Calculated properties

SrSi7P10 (#1) | PBEsol | Voigt–Reuss–Hill shear modulus: 33.46 GPa | Hill-averaged Young's modulus: 83.50 GPa | Poisson's ratio (Voigt–Reuss–Hill average): 0.248
Ba2PdCuP2 (#187), neutral V_Ba, 24-atom cell, from the pure elements | PBEsol | ΔEf: 3.99 eV
cadmium(II) iodide (CdI2) (#166), sheet, 4 layers | HSE06+D3 | energy of cleavage: 0.14 J m⁻²
ZnAl2O4 spinel (Fd-3m), Zr substituting for Zn, 1 in 8 | r²SCAN+rVV10 (remark: doubtful: the moment doesn't fit the electron count, so bands are partly filled on this k-mesh) | net spin magnetisation per cell: 1.838 μB | largest atomic spin magnetic moment: 0.780 μB
CaTiF6 (C2/m), (100) surface, 4.1 Å film | optB88-vdW | conduction band minimum below the vacuum level: 4.50 eV
Sc6N5 (C2/m), neutral N vacancy (site 1 of 3), 33-atom cell | HISS | average DOS within approximately ±0.4 eV of the Fermi level: 0.222 states/eV per atom
ordered Zr0.5Ti0.5I2, Nb_Zr in a sheet, 1 in 6 | r2SCAN | ionization potential: 3.99 eV
TiW2NbO8(010) slab (#35), 3.4 Å film | r2SCAN | average DOS within approximately ±0.2 eV of the Fermi level: 0.688 states/eV per atom
SrCa2Zn8Ga (#166) | PBEsol | V/N: 18.5 Å³ per atom
Hf3Se(010) slab (#63), 10.2 Å film | r²SCAN+SOC | average DOS within approximately ±0.2 eV of the Fermi level: 0.930 states/eV per atom
Ti3Te, (111) film, about 7 Å thick, with Zr for the outermost Ti | WC | workfunction: 4.00 eV
In4AlP4As (#119) | PBEsol | lowest Γ-point phonon frequency excluding acoustic modes (imaginary reported as negative): 46.40 1/cm
MnPt2Se6 (C2/m), sheet, 2 layers | r²SCAN+rVV10 | energy of cleavage: 0.34 J m⁻²
PdCu2Au4 (#123) | optPBE-vdW (remark: doubtful: it includes the strain energy of another functional's geometry) | energy relative to the composition-weighted average of PdAu6 and PdCu6 in their P4/mmm forms: -54.41 meV atom⁻¹
Y2HfRh2 (P4/mbm) | vdW-DF-cx | calculated bandgap: 0.00 eV
Pt2Si3(10-10) slab (#194), 10.1 Å film | r2SCAN | calculated bandgap: 0.00 eV
Mg2AuZn3 (#166), Cd_Mg, 1 in 8 | PET-OMat-S (machine-learned potential) | substitution energy: 0.44 eV
MgLa2Cu3Zn4 (#115), neutral V_Zn (site 2 of 3), 40-atom cell, from the pure elements | HSE06 (remark: doubtful: it includes the strain energy of another functional's geometry) | ΔEf: 1.04 eV
FrTl2F7 (#65), neutral H_i, 30-atom cell, from the pure elements | r2SCAN | ΔEf: 2.27 eV
ZnAlNO(100) slab (#29), 13.7 Å film | r2SCAN | conduction band minimum below the vacuum level: 3.49 eV
Ta8Nb (#139) | r²SCAN+SOC | average DOS within approximately ±0.2 eV of the Fermi level: 1.350 states/eV per atom
Ag2InGaSe2Te2(100) slab (#5), 9.3 Å film | r²SCAN+D4 (remark: doubtful: the cells may differ in a second way, such as a distortion that only some of them made, so their differences needn't come from the stated change) | calculated bandgap: 1.73 eV
Sc4Rh2CuZn (#166), neutral V_Sc (8-fold site), 32-atom cell, from the pure elements | BEEF-vdW (remark: doubtful: it includes the strain energy of another functional's geometry) | ΔEf: 2.12 eV
In3Se4 (#166), Re_In (3-fold site), 1 in 12 | LDA (remark: doubtful: the smearing may have much effect on the result) | net spin magnetisation per cell: 0.004 μB | largest atomic spin magnetic moment: 0.002 μB
ScGa2Al3N6 (#156), S_N (site 4 of 6), 1 in 18 | PBEsol (remark: doubtful: the moment doesn't fit the electron count, so bands are partly filled on this k-mesh) | net spin magnetisation per cell: 0.886 μB | largest atomic spin magnetic moment: 0.083 μB
Mg2Au2Ag3 (C2/m) | MACE-MPA-0 (machine-learned potential) | E_f: -0.30 eV atom⁻¹
VPd2 (Immm), (100) surface, 12.1 Å film | MEAM (force field) | specific surface energy: 2.23 J m⁻²
ScAuIn5 (P4/mmm) | HSE12s | average DOS within approximately ±0.4 eV of the Fermi level: 0.380 states/eV per atom
MgLa12In3 (#123) | PBEsol | bulk modulus B: 40 GPa
YSc2CBi (#10), Sb_Bi, 1 in 6 | LDA (remark: doubtful: it includes the strain energy of another functional's geometry) | substitution energy: -0.50 eV
Ag2S3(100) slab (#43), 6.0 Å film | HSE06 | calculated bandgap: 1.77 eV
Cs3ReO4 (#44) | TASK | calculated electronic gap between occupied and empty levels: 2.455 eV